Q: What does r²SCAN+rVV10 give for Zr2GeSiTe2 [P-4m2, no. 115]?
A: The bulk elastic modulus is 52 GPa.

Task: estimate the r²SCAN+rVV10 result for ZrHSeI [R3m, no. 160].
Answer: bulk elastic modulus 42 GPa

Task: estimate the r²SCAN result for Sc2Rh5GaB2 [P4/mbm].
Answer: bulk elastic modulus 212 GPa

Q: What does r²SCAN+rVV10 give for C4H8Cl3MoO2 [P-1, no. 2]?
A: The bulk elastic modulus is 14 GPa.

Task: estimate the r²SCAN result for Ga(SO4)F [P-1, no. 2].
Answer: bulk elastic modulus 68 GPa

Task: estimate the r²SCAN+U result for BaCrF4 [I4/mcm].
Answer: bulk elastic modulus 61 GPa

Q: What does r²SCAN+rVV10 give for C2H6O6Zn [P2_1/c, no. 14]?
A: The bulk elastic modulus is 32 GPa.

Task: estimate the r²SCAN result for Pt3AgZn2 [P4/mmm, no. 123].
Answer: bulk elastic modulus 185 GPa

Task: estimate the r²SCAN result for NbPt6Ag [P4/mmm, no. 123].
Answer: bulk elastic modulus 240 GPa

Task: estimate the r²SCAN result for samarium(III) formate [R3m, no. 160].
Answer: bulk elastic modulus 88 GPa

Task: estimate the r²SCAN result for ZrRu3B [Pm-3m, no. 221].
Answer: bulk elastic modulus 252 GPa

Task: estimate the r²SCAN result for DyCuGe [P6_3mc, no. 186].
Answer: bulk elastic modulus 92 GPa